{"formula": "Zn4TeS3", "sg": "P-43m", "case": "(331) surface", "xc": "DFT (r2SCAN)", "surface energy [J/m2]": 0.54}
{"formula": "(100)-oriented cubic spinel zinc indate surface", "xc": "DFT (r2SCAN)", "surface energy [J/m2]": 1.10}
{"formula": "(101̄0)-oriented Co₃GaGe₂ surface", "sg": "P6/mmm", "xc": "DFT (r2SCAN)", "surface energy [J/m2]": 1.73}
{"formula": "(001)-oriented LaNi₂In surface", "sg": "Pmma", "case": "treated as non-magnetic", "xc": "DFT (r2SCAN)", "surface energy [J/m2]": 0.66}